Simulation summary

| Crystal | Symmetry | System | Theory | Remark | Result |
|---|---|---|---|---|---|
| NiVGe | I4/mmm | on the lattice of TiVGe | OFR2 | - | electronic density of states near the Fermi level (within about 0.2 eV) 1.025 states/eV per atom |
| Zr2SiGeO8 | I-4m2 | - | r2SCAN meta-GGA | - | average volume per atom 11.4 Å³ per atom |
| BaSb3 | P21/c | at 4 GPa | DFT (PBEsol) | - | average volume per atom 28.8 Å³ per atom |
| TiReS4 | P-3m1 | - | r2SCAN meta-GGA | - | electronic density of states near the Fermi level (within about 0.4 eV) 0.576 states/eV per atom; largest atomic spin magnetic moment 0.008 μB |
| Bi3Sb2Se | Immm | - | r2SCAN+SOC | - | E_f -0.01 eV atom⁻¹ |
| La2Mg6SiGe | Amm2 | - | r2SCAN meta-GGA | - | average volume per atom 24.4 Å³ per atom |
| LaYbH2O4 | Pm | -0.8% biaxial strain in the (100) plane | HSE06 hybrid DFT | 4f levels left out | theoretical direct band gap 5.558 eV; median optical transition energy 11.86 eV; strain energy Es 1.042 meV/atom; average in-plane normal stress (+ tensile, − compressive) -1.526 GPa |
| Ca3In2O6 | I4/mmm | at 6 GPa | DFT (PBEsol) | - | average volume per atom 13.7 Å³ per atom |